| Crystal | Symmetry | System | Functional | Result |
|---|---|---|---|---|
| AlB3N4 | P-43m | temperature: 300, mass of: Al, mass: 10.8 | Boltzmann equation in r2SCAN, with Al's mass set to 10.8 | share of the lattice thermal conductivity that is tunnelling between modes at 300 K by the Boltzmann equation in r2SCAN, with one element's mass changed 0.68 %; share of the heat-carrying phonons' scattering that is by four-phonon collisions at 300 K by the Boltzmann equation in r2SCAN, with one element's mass changed 1.8 %; free path beyond which half of the heat is carried at 300 K by the Boltzmann equation in r2SCAN, with one element's mass changed 96.6 nm; lattice thermal conductivity along a at 300 K by the Boltzmann equation in r2SCAN, with one element's mass changed 147.74 W/(m K); lattice thermal conductivity along b at 300 K by the Boltzmann equation in r2SCAN, with one element's mass changed 147.74 W/(m K); lattice thermal conductivity along c at 300 K by the Boltzmann equation in r2SCAN, with one element's mass changed 147.74 W/(m K) |
| RuLuSi3 | I4mm, No. 107 | spin-orbit: if heavy | Eliashberg theory (on r2SCAN's linear response, with PBEsol's spin-orbit correction) | superconducting temperature by isotropic Eliashberg theory 4.4 K; superconducting temperature by anisotropic Eliashberg theory in r2SCAN, with any correction for spin-orbit coupling 4.8 K; electron-phonon coupling λ 0.67; logarithmic mean energy of the phonons that couple in r2SCAN, with any correction for spin-orbit coupling 17.8 meV; Sommerfeld coefficient γ in r2SCAN, with any correction for spin-orbit coupling 7.08 mJ/(mol K²); London penetration depth without defects in r2SCAN, with any correction for spin-orbit coupling 57 nm |
| SnMgAsP | Pna2_1, No. 33 | - | r2SCAN meta-GGA | shear modulus 27 GPa; Young's modulus 69 GPa |
| Pb2S5 | C2, No. 5 | temperature: 300, bands: hse06, carriers: holes, doping: 19 | strained cells' stresses (r2SCAN+rVV10) | longitudinal modulus, as AMSET was given it 49 GPa |
| dilithium cyanamide | Pnnm, No. 58 | - | r2SCAN+rVV10 | energy of formation -0.75 eV per atom |
| Nb5Te4 | I4/m | - | r2SCAN meta-GGA | bulk modulus 82 GPa |
| AsTeSe2 | P1 | - | HSE06 hybrid DFT | computed least direct gap 1.02 eV; computed band gap with spin-orbit coupling 0.81 eV |
| SiC3 | Pnnm, No. 58 | - | r2SCAN+rVV10 | net moment 0.00 μB per atom |
| PdNa2P2 | Cmcm, No. 63 | no spin | r2SCAN+rVV10 | energy of formation -0.38 eV per atom |
| Pd2Mg3La | P6/mmm, No. 191 | - | r2SCAN meta-GGA | energy of formation -0.55 eV per atom |
| Ir2Fe6ThBaSb24 | R-3, No. 148 | - | r2SCAN meta-GGA | net moment 0.00 μB per atom |
| YHfTaO6 | P312 | - | r2SCANh | volume 13.1 Å³ per atom |